formula, symmetry, theory, magnetic moment at the cerium sites with the 4f moments of holmium omitted [μ_B]
Rb₃Ce₂HoS₆, "C2/m, no. 12", r2SCAN+rVV10, 0.99